Simulation summary

Crystal  Space group  Functional  Result
HfRbCs2OF5  I4mm, no. 107  r2SCAN  DOS effective mass md* of the conduction band 0.48 mₑ; 300 K effective density of conduction-band states NC 8.3e+18 cm^-3; splitting between the lowest and second-lowest conduction bands 0.86 eV; mh* 6.1 mₑ; density-of-states mass md* for holes 20 mₑ; effective density of states in the valence band at room temperature 2.3e+21 cm^-3
UK7S6  R3, no. 146  r2SCAN+rVV10  DOS effective mass md* of the conduction band 5.5 mₑ; 300 K effective density of conduction-band states NC 3.2e+20 cm^-3; gap to the next-higher conduction band in the same spin channel 0.03 eV; density-of-states mass md* for holes 20 mₑ; effective density of states in the valence band at room temperature 2.2e+21 cm^-3; VB1–VB2 splitting in the spin channel of the VBM 0.37 eV